| crystal | space group | system | functional | remark | result |
|---|---|---|---|---|---|
| L12 MnPd3 | Pm-3m | (111) surface, 11.1 Å film | HISS | doubtful | density of states within about 0.2 eV of the Fermi energy 0.295 states/eV per atom |
| Mo2C | - | (11-20)-cut slab, about 10 Å thick | vdW-DF3-opt2 | - | density of states within about 0.2 eV of the Fermi energy 0.861 states/eV per atom |
| ZrTiPt2Si2 | Pmc21 | (010) surface, 7.4 Å film | r2SCAN+SOC | - | density of states within about 0.2 eV of the Fermi energy 0.787 states/eV per atom |
| Pd4Te | Fdd2 | - | TM | - | density of states within about 0.2 eV of the Fermi energy 0.669 states/eV per atom |
| CaAuCuGe2 | I-4m2 | (100) surface, 8.5 Å film | DFT (LDA) | doubtful | density of states within about 0.2 eV of the Fermi energy 0.420 states/eV per atom |
| SrPtGa3 | Cmcm | - | DFT-HSE06 | - | density of states within about 0.2 eV of the Fermi energy 0.241 states/eV per atom |
| TaVB4 | P6/mmm | - | optB88-vdW | - | density of states within about 0.2 eV of the Fermi energy 0.410 states/eV per atom |
| Ta2W3 | R-3m | (0001) surface, 13.9 Å film | DFT-PBEsol | - | density of states within about 0.2 eV of the Fermi energy 0.816 states/eV per atom |
| Mg4Co | C2/c | (001) surface, 15.6 Å film | DFT (LDA) | - | density of states within about 0.2 eV of the Fermi energy 0.594 states/eV per atom; spin polarization ratio near the Fermi energy -16.99 %; largest local spin magnetic moment μ_spin 0.904 μ_B |
| Ti5TaCo6 | Cmmm | (010) surface, 12.5 Å film | r2SCAN+rVV10 | doubtful | density of states within about 0.2 eV of the Fermi energy 0.670 states/eV per atom; spin polarization ratio near the Fermi energy 45.41 %; largest local spin magnetic moment μ_spin 1.426 μ_B |
| Ta2Ru | P4/mmm | (110) surface, 9.0 Å film | DFT-HSE06 | - | density of states within about 0.2 eV of the Fermi energy 0.732 states/eV per atom |
| Zr2WSi2 | P4/mbm | - | DFT-PBEsol | - | density of states within about 0.2 eV of the Fermi energy 0.324 states/eV per atom; Voigt–Reuss–Hill shear modulus 122.1 GPa; aggregate Young's modulus Y (VRH) 299.9 GPa; stiffness matrix element C11 352.8 GPa; stiffness matrix element C12 116.1 GPa; stiffness matrix element C13 117.2 GPa |